r²SCAN gives Zr impurity at the (10-12) symmetric tilt boundary with [1-210] tilt axis in hexagonal close-packed Ru (on a Ru site at a distance of 2.9 Å from the grain boundary plane, 1 solute atom per 0.69 nm² of boundary) (remark: this method missed its lab check) a segregation energy from a substitutional site in bulk Ru (negative if bound) of -0.18 eV.